Computed values

| Formula | Symmetry | Functional | Result | experimental value |
|---|---|---|---|---|
| Si7As | P-43m | r²SCAN | heat of formation 0.07 eV per atom | - |
| GaTeCl | Pnnm | r²SCAN | density ρ 4.27 g/cm^3; cohesive energy (E_coh) 3.00 eV per atom | GaTeCl (phase not stated): density 4.17 g/cm³ |